silver tetracyanoborate (P$\bar{4}$3m), +1.6% equibiaxial strain in (001); HSE; computed E$_g$: 6.0 eV
TiPtIn (P63/mmc); PBEsol+DMFT; computed E$_g$: 0.0 eV
Ti$_6$Nb$_3$FeRu$_2$ (Cmmm); HSE; computed E$_g$: 0.0 eV
In6GaAs7 (R3), on the lattice of In6GaP7; evGW0@r2SCAN; computed E$_g$: 1.1 eV
Ti2Cu3 (I4/mmm), -1% biaxial strain in the (001) plane; HSE; computed E$_g$: 0.0 eV
BaCaBiBr (R$\bar{3}$m); HSE; computed E$_g$: 2.5 eV
Zr$_4$GaSnC$_2$ (P$\bar{6}$m2); SG4; computed E$_g$: 0.0 eV
TiNiCo2 (P4/mmm), at 7.5 GPa; LDA; computed E$_g$: 0.0 eV